Computed values

Sr4HfTiNb2O12 [I4/mmm] was studied in r2SCAN meta-GGA (remark: doubtful: it includes the strain energy of another functional's geometry), where its energy of mixing from Sr2TiNbO6 and Sr2HfNbO6 in the P4/mmm structure equals -0.297 meV/atom.